r2SCAN gives Si₃N₄ (P6₃/m) (optimized under 15 GPa with P63 as input) an enthalpy relative to the P63/m phase of -0.040 meV per atom.
LDA gives Sn₃Sb₄ (Fd3̄m) (under 3 GPa) (remark: doubtful: it includes the strain energy of another functional's geometry) an enthalpy relative to the P63/m phase of 158.9 meV per atom.